Simulation summary

We ran hybrid DFT (HSE06) on a Mo dopant on a Si site (MoSi) in 4H-carborundum (P6<sub>3</sub>mc) (4H polytype, charge -1, spin 3/2, on the quasi-cubic site of Si, about Cs symmetry, nucleus: Si with 4 C at 1.85 to 1.89 Å, 3.11 Å from the atom with the most spin, mean of 2 alike) (remark: the isotropic part lacks core polarization) and found that its ²⁹Si isotropic hyperfine coupling constant is -26.5 MHz and its ²⁹Si anisotropic hyperfine parameter b (with A∥ = a + 2b) is -1.03 MHz.
When the Sb–Pt complex (SbSi–PtSi) in elemental silicon-I (charge 0, spin 1/2, about Cs symmetry, nucleus: Si with 1 Pt at 2.33 Å and 3 Si at 2.33 to 2.36 Å, 2.33 Å from the atom with the most spin) is calculated with PBEsol on HSE06 geometries (remark: the isotropic part lacks core polarization), the ²⁹Si isotropic hyperfine coupling constant is -63.4 MHz and the ²⁹Si anisotropic hyperfine parameter b (with A∥ = a + 2b) is -18.9 MHz.